Q: What does DFT (PBE) give for Zr4CN2S2 (space group R-3m)?
A: The net magnetic moment is 0.0 μB/atom.